Computed values

Co3Hf2Sc2 (R-3m), (10-11) surface plane, 11.2 Å thick; WC; density of states within about 0.2 eV of the Fermi energy: 0.688 states/eV per atom